Computed values

compound, theory, remark, result
Fe₀.₇₉B₀.₁₄Si₀.₀₇ amorphous alloy, r2SCAN, a learned potential made the glass, density ρ 7.198 g/cm^3; average CN 12.3; average distance between bonded atoms 2.510 Å; formation energy relative to the pure elements 0.00429 eV/atom
a-Zn₀.₄₉Sn₀.₂₉Al₀.₁₂Ga₀.₁O₁.₄, r2SCAN with HSE06's shift, a learned potential made the glass, RI at 633 nm 1.973
a-Hf₀.₅₉La₀.₃₅Si₀.₀₆O₁.₈₂, r2SCAN, a learned potential made the glass, static relative permittivity 21.2
a-In₀.₅₆Zn₀.₂Mg₀.₁₉Ga₀.₀₅O₁.₃₁, r2SCAN+rVV10, a learned potential made the glass, density ρ 6.050 g/cm^3; elastic modulus 114 GPa; average coordination number of the cations 5.14; average distance between bonded atoms 2.100 Å; formation energy relative to the pure elements -1.93 eV/atom
amorphous Si80Ca20 oxynitride with 37% N, r2SCAN+rVV10, a learned potential made the glass, density ρ 2.710 g/cm^3; elastic modulus 112 GPa; average coordination number of the cations 4.39; average distance between bonded atoms 1.891 Å; formation energy relative to the pure elements -2.29 eV/atom
a-Zr₀.₅₄La₀.₃₈Ba₀.₀₈O₁.₇₃, r2SCAN with HSE06's shift, a learned potential made the glass, calculated E_Tauc 5.24 eV; RI at 633 nm 2.089
a-Hf₀.₇₈Sc₀.₂₂Ox, r2SCAN+rVV10, a learned potential made the glass, density ρ 8.354 g/cm^3; elastic modulus 145 GPa; average coordination number of the cations 6.35; average distance between bonded atoms 2.110 Å; formation energy relative to the pure elements -3.74 eV/atom
a-As₀.₄Se₀.₃₈Ge₀.₂₂, r2SCAN with HSE06's shift, a learned potential made the glass, RI at 1550 nm 3.170
a-Se₀.₅₃Sb₀.₂₉Te₀.₁Ge₀.₀₈, r2SCAN with HSE06's shift, "a learned potential made the glass; this method failed a lab check: Tauc gap, between like materials", calculated E_Tauc 1.34 eV
a-Hf₀.₇₂Mg₀.₂₈O₁.₇₂, r2SCAN with HSE06's shift, a learned potential made the glass, calculated E_Tauc 5.62 eV; RI at 633 nm 1.993
amorphous Hf66Al25Sc9 oxide, r2SCAN+rVV10, a learned potential made the glass, density ρ 7.721 g/cm^3; elastic modulus 148 GPa; average coordination number of the cations 5.92; average distance between bonded atoms 2.047 Å; formation energy relative to the pure elements -3.61 eV/atom
amorphous arsenic-selenium (40 at.% As and 60 at.% Se), r2SCAN+rVV10, a learned potential made the glass, density ρ 4.395 g/cm^3; elastic modulus 15.1 GPa; average CN 2.40; formation energy relative to the pure elements -0.0329 eV/atom
Fe₀.₅₆Nb₀.₁₆Si₀.₁₆P₀.₁₂ amorphous alloy, r2SCAN, a learned potential made the glass, density ρ 7.017 g/cm^3; average CN 11.9; average distance between bonded atoms 2.622 Å; formation energy relative to the pure elements -0.197 eV/atom
a-Ta₀.₅₁Ti₀.₄Si₀.₀₉O₂.₂₅, r2SCAN+rVV10, a learned potential made the glass, density ρ 5.683 g/cm^3; elastic modulus 80.3 GPa; average coordination number of the cations 5.28; average distance between bonded atoms 1.910 Å; formation energy relative to the pure elements -3.10 eV/atom
a-Te₀.₈₆Si₀.₁₄, r2SCAN with HSE06's shift, "a learned potential made the glass; this method failed a lab check: Tauc gap, between like materials", calculated E_Tauc 0.725 eV
a-Al₀.₅La₀.₃₇Si₀.₁₃O₁.₅₆, r2SCAN, a learned potential made the glass, energy of formation (E_form) -3.346 eV/atom
amorphous Al57Hf15Ti15Si13 oxide, r2SCAN+rVV10, a learned potential made the glass, density ρ 4.234 g/cm^3; elastic modulus 129 GPa; average coordination number of the cations 4.91; average distance between bonded atoms 1.872 Å; formation energy relative to the pure elements -3.26 eV/atom
amorphous silicon barium oxynitride (Si₀.₈₈Ba₀.₁₂O₀.₆₆₄N₀.₈₁₁), r2SCAN, a learned potential made the glass, static relative permittivity 8.06
a-La₀.₇₂Ti₀.₁₉Y₀.₀₉O₁.₆, r2SCAN+rVV10, a learned potential made the glass, density ρ 5.862 g/cm^3; elastic modulus 91.6 GPa; average coordination number of the cations 6.42; average distance between bonded atoms 2.371 Å; formation energy relative to the pure elements -3.68 eV/atom
a-Al₀.₆₁Sr₀.₁₇La₀.₁₄Nb₀.₀₈O₁.₅, r2SCAN, a learned potential made the glass, static relative permittivity 10.7
a-Sn₀.₅₇Zn₀.₂₄Al₀.₁₁Ga₀.₀₈O₁.₆₇, r2SCAN, a learned potential made the glass, static relative permittivity 13.3
a-Hf₀.₆₄Sc₀.₂₂Al₀.₁₄O₁.₈₂, r2SCAN, a learned potential made the glass, static relative permittivity 19.0
a-Sb₀.₃Ge₀.₂₉Te₀.₂₂Se₀.₁₉, r2SCAN, a learned potential made the glass, static relative permittivity 33.0
a-Se₀.₄Te₀.₃₁In₀.₂Ge₀.₀₉, r2SCAN with HSE06's shift, a learned potential made the glass, RI at 1550 nm 3.387